Calculated properties

[PBEsol] Al5As4Sb in I-4m2 (remark: doubtful): hole mass (harmonic mean over directions) = 0.236 m_e
[HLE17] In2MgSe3S in #1 (remark: doubtful): hole mass (harmonic mean over directions) = 0.631 m_e
[r²SCAN] Al2Ga2P2AsSb in Pmm2 (remark: doubtful): hole mass (harmonic mean over directions) = 0.338 m_e
[r²SCAN] Na2Li2SSe in P4mm (remark: doubtful): hole mass (harmonic mean over directions) = 0.745 m_e
[r2SCAN+D3(BJ)] LiNaK2SSe in #25 (remark: doubtful): hole mass (harmonic mean over directions) = 1.335 m_e
[PBEsol] Al3P2As in #25: hole mass (harmonic mean over directions) = 0.413 m_e, shear modulus (Hill average) = 43.62 GPa, Young's modulus (Hill average) = 111.1 GPa, Poisson's ratio (Hill average) = 0.274, Vickers hardness (empirical estimate) = 6.586 GPa
[r2SCAN+D4] Mg4ZnO5 in R3m: hole mass (harmonic mean over directions) = 1.102 m_e
[r²SCAN] LaSb2O4I in #123: hole mass (harmonic mean over directions) = 0.593 m_e
[PBEsol] BiSbIn2O6 in #31 (remark: doubtful): hole mass (harmonic mean over directions) = 3.080 m_e
[rMS-RPBEl] ZnAgCuSiSTe3 in #1: hole mass (harmonic mean over directions) = 0.216 m_e, energy of mixing from Cu2ZnSiSTe3 and Ag2ZnSiSTe3 in the Cm structure = 4.954 meV/atom
[r²SCAN] NaSnAs in R3m: hole mass (harmonic mean over directions) = 0.393 m_e
[r2SCAN+D4] AuMgCsSeS in #12 (remark: doubtful): hole mass (harmonic mean over directions) = 0.541 m_e
[PBEsol] ZrBaAs2O8 in #164: hole mass (harmonic mean over directions) = 1.962 m_e, shear modulus (Hill average) = 34.24 GPa, Young's modulus (Hill average) = 86.80 GPa, elastic constant C11 = 139.6 GPa, elastic constant C12 = 70.57 GPa
[r²SCAN] Au2BaSiSe4 in #23: hole mass (harmonic mean over directions) = 0.466 m_e
[PBEsol] Al2YCNO in #166 (remark: doubtful: the gap is so narrow that the bands may be inverted): hole mass (harmonic mean over directions) = 0.449 m_e
[r²SCAN] ZnSrOTe in #186: hole mass (harmonic mean over directions) = 0.344 m_e
[LDA] GaRbC2O6 in #148 (remark: doubtful): hole mass (harmonic mean over directions) = 3.586 m_e
[LDA] AuScSr2O6 in #225 (remark: doubtful): hole mass (harmonic mean over directions) = 2.164 m_e
[r2SCAN+D3(BJ)-ATM+SOC] TaAg3SSe3 in #160: hole mass (harmonic mean over directions) = 0.647 m_e
[optB88-vdW] ZnHgCdMg2Te5 in #8: hole mass (harmonic mean over directions) = 0.221 m_e
[PBEsol] Li2CsSb in #59 (remark: doubtful): hole mass (harmonic mean over directions) = 0.355 m_e
[PBEsol] AlIn4P2As3 in #160 (remark: doubtful: the gap is so narrow that the bands may be inverted): hole mass (harmonic mean over directions) = 0.066 m_e
[PBEsol] GaPTe2Se2 in #1: hole mass (harmonic mean over directions) = 0.254 m_e, shear modulus (Hill average) = 12.51 GPa, Young's modulus (Hill average) = 31.36 GPa, Poisson's ratio (Hill average) = 0.254, longitudinal speed of sound in a polycrystal = 2.740 km/s
[PBEsol] Nb3ZrO6 in #148: hole mass (harmonic mean over directions) = 2.453 m_e, shear modulus (Hill average) = 62.83 GPa, Young's modulus (Hill average) = 164.4 GPa, elastic constant C11 = 223.8 GPa, elastic constant C12 = 107.4 GPa, elastic constant C13 = 100.8 GPa